DFT results

Y2Co3Ge (space group P63/mmc)
functional: PET-OMat-S (machine-learned potential)
bulk modulus: 115 GPa

HfCoNiIn (space group No. 216)
functional: PET-OMat-S (machine-learned potential)
bulk modulus: 144 GPa

bcc Mo
functional: DFT (PBEsol)
bulk modulus: 280 GPa
lab value: bulk modulus 272.5 GPa (298 K, isothermal)

Mn4Ga4AlIn3 (space group Imm2)
functional: DFT (r2SCAN)
remark: not the ground state; doubtful
bulk modulus: 61 GPa

LaMn6Sn4Ge2 (space group No. 191)
functional: MACE-MPA-0 (machine-learned potential)
bulk modulus: 79 GPa

Co3GaAl2In (space group No. 12)
functional: SevenNet-l3i5 (machine-learned potential)
bulk modulus: 147 GPa

SrZn2Al5 (space group No. 71)
functional: MACE-MPA-0 (machine-learned potential)
bulk modulus: 61 GPa

Sc8Ta (space group No. 139)
functional: PET-MAD-S 1.6 (machine-learned potential)
bulk modulus: 49 GPa

Ca2Ag4SnGe3 (space group No. 38)
functional: PET-OMat-S (machine-learned potential)
bulk modulus: 59 GPa

ordered Ta0.75Nb0.25Ni (space group No. 107)
functional: DFT (PBEsol)
bulk modulus: 226 GPa

Fe5Ge (space group No. 164)
functional: SevenNet-0 (machine-learned potential)
bulk modulus: 130 GPa

In3P2As (space group No. 5)
functional: PET-OMAD-S (machine-learned potential)
bulk modulus: 61 GPa

Sn3S2Se4 (space group No. 12)
functional: DFT (LDA)
bulk modulus: 38 GPa

SnPb2TeO4Br2 (space group No. 38)
functional: MACE-MPA-0 (machine-learned potential)
bulk modulus: 46 GPa

MgCd2ZnTe4 (space group No. 8)
functional: MACE-MPA-0 (machine-learned potential)
bulk modulus: 36 GPa

CuRu2PtZn (space group No. 15)
functional: PET-OMAD-S (machine-learned potential)
bulk modulus: 225 GPa

Mn10FeCoNi8 (space group I4/m)
functional: PET-OMat-S (machine-learned potential)
bulk modulus: 157 GPa

SnGeTe3 (space group No. 162)
functional: BEEF-vdW
bulk modulus: 18 GPa

Rb2Li2SeTe (space group No. 99)
functional: DFT (r2SCAN)
bulk modulus: 22 GPa

CuHg2AlSe4 (space group I-4)
functional: DFT (PBEsol)
bulk modulus: 61 GPa

ordered Hf0.8Zr0.2Se2 (space group No. 12)
functional: PET-OMAD-S+D3(BJ) (machine-learned potential)
bulk modulus: 43 GPa

Hf2TiMo9 (space group No. 71)
functional: DFT (r2SCAN)
bulk modulus: 218 GPa

BeMgGe2N4 (space group No. 40)
functional: SevenNet-0 (machine-learned potential)
bulk modulus: 163 GPa

TiCoNiZn (space group No. 119)
functional: DFT (PBEsol)
bulk modulus: 191 GPa

BaSnS3 (space group No. 12)
functional: MACE-MPA-0 (machine-learned potential)
bulk modulus: 27 GPa

HfZr2TiN4 (space group No. 99)
functional: DFT (PBEsol)
bulk modulus: 274 GPa

MgHg2S3 (space group Cm)
functional: PET-MAD-S 1.6 (machine-learned potential)
bulk modulus: 56 GPa

CsRbBr2F2 (space group No. 63)
functional: hybrid DFT (HSE06)
bulk modulus: 18 GPa

La3PdPtGe2 (space group No. 15)
functional: PET-MAD-S 1.6 (machine-learned potential)
bulk modulus: 59 GPa

Na3AgTe4O14 (space group No. 12)
functional: SevenNet-0 (machine-learned potential)
bulk modulus: 92 GPa

AgBS2 (space group R3c)
functional: DFT (PBEsol)
bulk modulus: 33 GPa

Mg2Cr2O7 (space group No. 12)
functional: DFT (PBEsol)
bulk modulus: 122 GPa